Calculated properties

| crystal | functional | boundary energy [J/m²] |
|---|---|---|
| a Σ11(332) grain boundary in Mo | r²SCAN (on a learned potential's structure, coarse mesh) | 1.904 |